[DFT-HSE06] sapphire (Al₂O₃), Si–vacancy defect pair (Si_Al–V_O), charge 0, spin 1/2, about C1 symmetry, nucleus: Al with 5 O at 1.85 to 2.00 Å, 3.48 Å from the atom with the most spin (remark: this charge is never the stable one; the isotropic part lacks core polarization): ²⁷Al Fermi contact coupling A_iso = 261 MHz, ²⁷Al dipolar hyperfine coupling b (A_∥ = a_iso + 2b) = 15.3 MHz